Calculated properties

Task: estimate the DFT (LDA) result for the (001) facet of zinc metastannate (ZnSnO₃) (C2/m, #12) (11.6 Å thick layer).
Answer: E_surf 0.86 J/m^2

Task: estimate the HSE06@PBE result for the (112̄0) facet of ordered Hg₀.₅Mg₀.₅Te (R3m, #160) (9.2 Å thick layer).
Answer: E_vac − E_CBM 3.80 eV

Task: estimate the DFT-PBEsol result for RbCdBr3 (Pm-3m).
Answer: modulus of rigidity (Hill average) 12.49 GPa, VRH-averaged elastic modulus E 32.85 GPa, elastic stiffness c11 54.92 GPa, elastic stiffness c12 16.86 GPa, elastic stiffness c44 9.37 GPa and polycrystalline Poisson's ratio ν (Hill average) 0.315

Task: estimate the PBE+D3(BJ) result for ordered Sn₀.₅Ge₀.₅S₀.₅Se₁.₅ (P3m1, #156).
Answer: unit-cell edge length a 3.681 angstrom and cell length c 11.85 angstrom